| Crystal | Space group | Method | Result | observed |
|---|---|---|---|---|
| monoclinic Sr3Ce2PuN6 | C2/m | r²SCAN shifted to the HSE06 gap | refractive index n (λ → ∞) 2.83; ε∞ 8.03; optical constant n at 589 nm 3.24; double refraction at long wavelengths 0.384; birefringence value (Δn) at λ = 589 nm 0.784; optical absorption edge at 1 μm⁻¹ (direct transitions only) 1.47 eV | - |
| orthorhombic Na3IrO4 | Cmmm | r²SCAN shifted to the HSE06 gap | refractive index n (λ → ∞) 2.17; ε∞ 4.71; optical constant n at 589 nm 2.37; double refraction at long wavelengths 0.534; birefringence value (Δn) at λ = 589 nm 0.754; optical absorption edge at 1 μm⁻¹ (direct transitions only) 2.47 eV | - |
| Sr6Ni5O15 | R32 | r²SCAN+U shifted to the HSE06 gap | refractive index n (λ → ∞) 2.30; ε∞ 5.27; optical constant n at 589 nm 2.50; double refraction at long wavelengths 0.191; birefringence value (Δn) at λ = 589 nm 0.258; optical absorption edge at 1 μm⁻¹ (direct transitions only) 2.42 eV | - |
| Ge2TeI2 | R-3m | r²SCAN+rVV10 shifted to the HSE06 gap | refractive index n (λ → ∞) 3.81; ε∞ 14.5; optical constant n at 589 nm 5.10; double refraction at long wavelengths 0.333; birefringence value (Δn) at λ = 589 nm 0.743; optical absorption edge at 1 μm⁻¹ (direct transitions only) 1.65 eV | - |
| Sr4Fe3MoO12 | P4/mmm | r²SCAN+U shifted to the HSE06 gap | refractive index n (λ → ∞) 2.67; ε∞ 7.12; optical constant n at 589 nm 2.14; double refraction at long wavelengths 0.420; birefringence value (Δn) at λ = 589 nm 0.647; optical absorption edge at 1 μm⁻¹ (direct transitions only) 1.24 eV | - |
| monoclinic Na3PmTb2Te6 | C2/m | r²SCAN+rVV10 shifted to the HSE06 gap | refractive index n (λ → ∞) 2.63; ε∞ 6.94; optical constant n at 589 nm 2.99; double refraction at long wavelengths 0.177; birefringence value (Δn) at λ = 589 nm 0.328; optical absorption edge at 1 μm⁻¹ (direct transitions only) 2.79 eV | - |
| triclinic VO(SeO3)·H2O | P-1 | r²SCAN+U+rVV10 shifted to the HSE06 gap | refractive index n (λ → ∞) 1.90; ε∞ 3.61; optical constant n at 589 nm 1.94; double refraction at long wavelengths 0.198; birefringence value (Δn) at λ = 589 nm 0.210; Abbe coefficient 33 | - |
| TlAgPuCl5 | C2/c | r²SCAN+rVV10 shifted to the HSE06 gap | refractive index n (λ → ∞) 1.82; ε∞ 3.30; optical constant n at 589 nm 1.85; double refraction at long wavelengths 0.050; birefringence value (Δn) at λ = 589 nm 0.053; Abbe coefficient 37 | - |
| orthorhombic KGaGeSe3 | Cmcm | r²SCAN+rVV10 shifted to the HSE06 gap | refractive index n (λ → ∞) 2.97; ε∞ 8.80; optical constant n at 589 nm 2.90; double refraction at long wavelengths 0.805; birefringence value (Δn) at λ = 589 nm 0.375; optical absorption edge at 1 μm⁻¹ (direct transitions only) 1.36 eV | - |
| rhombohedral HgZrI2 | R3m | r²SCAN+rVV10 shifted to the HSE06 gap | refractive index n (λ → ∞) 3.08; ε∞ 9.47; optical constant n at 589 nm 3.49; double refraction at long wavelengths 0.625; birefringence value (Δn) at λ = 589 nm 1.385; optical absorption edge at 1 μm⁻¹ (direct transitions only) 1.65 eV | - |
| rhombohedral Cs2PtPa3O12 | R-3m | r²SCAN shifted to the HSE06 gap | refractive index n (λ → ∞) 2.73; ε∞ 7.44; optical constant n at 589 nm 1.60; double refraction at long wavelengths 0.280; birefringence value (Δn) at λ = 589 nm 0.528; optical absorption edge at 1 μm⁻¹ (direct transitions only) 0.87 eV | - |
| Ga2Te2S | Imm2 | r²SCAN+rVV10 shifted to the HSE06 gap | refractive index n (λ → ∞) 2.80; ε∞ 7.86; optical constant n at 589 nm 3.14; double refraction at long wavelengths 0.108; birefringence value (Δn) at λ = 589 nm 0.160; optical absorption edge at 1 μm⁻¹ (direct transitions only) 2.51 eV | - |
| type-VIII clathrate Si | - | r²SCAN shifted to the HSE06 gap | refractive index n (λ → ∞) 3.24; ε∞ 10.5; optical constant n at 589 nm 3.73; optical absorption edge at 1 μm⁻¹ (direct transitions only) 2.06 eV; computed energy difference ΔE (absorption onset minus band gap) 0.14 eV; optical absorption edge at 10 μm⁻¹ (direct transitions only) 2.80 eV | Si (diamond, Fd-3m): refractive index 3.4975 (at 1350 nm), electronic permittivity 11.9 (298 K) |
| Mg14CoMnO16 | P4/mmm | r²SCAN+U shifted to the HSE06 gap | refractive index n (λ → ∞) 1.73; ε∞ 2.98; optical constant n at 589 nm 1.74; double refraction at long wavelengths 0.012; birefringence value (Δn) at λ = 589 nm 0.013; Abbe coefficient 59 | - |
| tetragonal DyBi2O4I | P4/mmm | r²SCAN shifted to the HSE06 gap | refractive index n (λ → ∞) 2.41; ε∞ 5.82; optical constant n at 589 nm 2.56; double refraction at long wavelengths 0.088; birefringence value (Δn) at λ = 589 nm 0.112; optical absorption edge at 1 μm⁻¹ (direct transitions only) 2.71 eV | - |
| monoclinic AgOsCl5 | C2/c | r²SCAN+rVV10 shifted to the HSE06 gap | refractive index n (λ → ∞) 2.37; ε∞ 5.60; optical constant n at 589 nm 2.55; double refraction at long wavelengths 0.123; birefringence value (Δn) at λ = 589 nm 0.546; optical absorption edge at 1 μm⁻¹ (direct transitions only) 1.80 eV | - |
| tetragonal Cs3PaS8 | I-42m | r²SCAN+rVV10 shifted to the HSE06 gap | refractive index n (λ → ∞) 2.10; ε∞ 4.40; optical constant n at 589 nm 2.23; double refraction at long wavelengths 0.138; birefringence value (Δn) at λ = 589 nm 0.140; Abbe coefficient 8.0 | - |
| monoclinic Cu3As4O6F6 | Cm | r²SCAN shifted to the HSE06 gap | refractive index n (λ → ∞) 1.89; ε∞ 3.55; optical constant n at 589 nm 1.96; double refraction at long wavelengths 0.075; birefringence value (Δn) at λ = 589 nm 0.124; Abbe coefficient 13 | - |
| tetragonal NiAlCrO4 | P4_122 | r²SCAN+U shifted to the HSE06 gap | refractive index n (λ → ∞) 1.96; ε∞ 3.83; optical constant n at 589 nm 1.99; double refraction at long wavelengths 0.003; birefringence value (Δn) at λ = 589 nm 0.004; Abbe coefficient 38 | - |
| monoclinic PbIn2ThTe4 | P2/m | r²SCAN shifted to the HSE06 gap + SOC | refractive index n (λ → ∞) 3.91; ε∞ 15.3; optical constant n at 589 nm 4.57; double refraction at long wavelengths 0.270; birefringence value (Δn) at λ = 589 nm 0.677; optical absorption edge at 1 μm⁻¹ (direct transitions only) 0.95 eV | - |
| monoclinic C10H16O | P2_1 | r²SCAN+rVV10 shifted to the HSE06 gap | refractive index n (λ → ∞) 1.61; ε∞ 2.59; optical constant n at 589 nm 1.62; double refraction at long wavelengths 0.026; birefringence value (Δn) at λ = 589 nm 0.028; Abbe coefficient 67 | - |
| monoclinic PdTcBr6 | C2/m | r²SCAN+rVV10 shifted to the HSE06 gap | refractive index n (λ → ∞) 2.39; ε∞ 5.71; optical constant n at 589 nm 2.85; double refraction at long wavelengths 0.307; birefringence value (Δn) at λ = 589 nm 0.452; optical absorption edge at 1 μm⁻¹ (direct transitions only) 2.07 eV | - |
| monoclinic BiGaTe3 | P2_1/m | r²SCAN+rVV10 shifted to the HSE06 gap | refractive index n (λ → ∞) 3.52; ε∞ 12.4; optical constant n at 589 nm 4.32; double refraction at long wavelengths 0.593; birefringence value (Δn) at λ = 589 nm 0.588; optical absorption edge at 1 μm⁻¹ (direct transitions only) 1.13 eV | - |
| orthorhombic SrY2Se4 | Cmcm | r²SCAN+rVV10 shifted to the HSE06 gap | refractive index n (λ → ∞) 2.48; ε∞ 6.15; optical constant n at 589 nm 2.68; double refraction at long wavelengths 0.029; birefringence value (Δn) at λ = 589 nm 0.064; optical absorption edge at 1 μm⁻¹ (direct transitions only) 2.45 eV | - |
| RbYPuCl6 | P-31c | r²SCAN+rVV10 shifted to the HSE06 gap | refractive index n (λ → ∞) 1.83; ε∞ 3.35; optical constant n at 589 nm 1.51; double refraction at long wavelengths 0.208; birefringence value (Δn) at λ = 589 nm 0.146; optical absorption edge at 1 μm⁻¹ (direct transitions only) 1.83 eV | - |
| monoclinic NiFeNbO4F2 | Pm | r²SCAN+U shifted to the HSE06 gap | refractive index n (λ → ∞) 2.10; ε∞ 4.42; optical constant n at 589 nm 2.19; double refraction at long wavelengths 0.198; birefringence value (Δn) at λ = 589 nm 0.219; Abbe coefficient 17 | - |
| trigonal CsTlHgCl6 | P312 | r²SCAN+rVV10 shifted to the HSE06 gap | refractive index n (λ → ∞) 1.78; ε∞ 3.16; optical constant n at 589 nm 1.82; double refraction at long wavelengths 0.008; birefringence value (Δn) at λ = 589 nm 0.012; Abbe coefficient 22 | - |
| hexagonal Am2AtBr3 | P6_3mc | r²SCAN+rVV10 shifted to the HSE06 gap | refractive index n (λ → ∞) 2.16; ε∞ 4.68; optical constant n at 589 nm 2.71; double refraction at long wavelengths 0.231; birefringence value (Δn) at λ = 589 nm 0.750; optical absorption edge at 1 μm⁻¹ (direct transitions only) 1.97 eV | - |
| monoclinic C4H14N2O6P2Zn2 | P2_1/c | r²SCAN+rVV10 shifted to the HSE06 gap | refractive index n (λ → ∞) 1.62; ε∞ 2.62; optical constant n at 589 nm 1.63; double refraction at long wavelengths 0.009; birefringence value (Δn) at λ = 589 nm 0.009; Abbe coefficient 69 | - |
| tetragonal BiGa2Te4 | I4/m | r²SCAN+rVV10 shifted to the HSE06 gap | refractive index n (λ → ∞) 3.49; ε∞ 12.2; optical constant n at 589 nm 3.90; double refraction at long wavelengths 0.341; birefringence value (Δn) at λ = 589 nm 0.522; optical absorption edge at 1 μm⁻¹ (direct transitions only) 1.17 eV | - |
| monoclinic La2NiMnO6 | - | r²SCAN+U shifted to the HSE06 gap | refractive index n (λ → ∞) 2.38; ε∞ 5.64; optical constant n at 589 nm 2.52; double refraction at long wavelengths 0.030; birefringence value (Δn) at λ = 589 nm 0.035; Abbe coefficient 11 | - |
| monoclinic Tb(NO3)3 | P2_1/c | r²SCAN+rVV10 shifted to the HSE06 gap | refractive index n (λ → ∞) 1.70; ε∞ 2.88; optical constant n at 589 nm 1.72; double refraction at long wavelengths 0.123; birefringence value (Δn) at λ = 589 nm 0.131; Abbe coefficient 39 | - |